hybrid DFT (HSE06) gives Li4Ti3O8 [C2] a theoretical band gap E_g of 4.10 eV.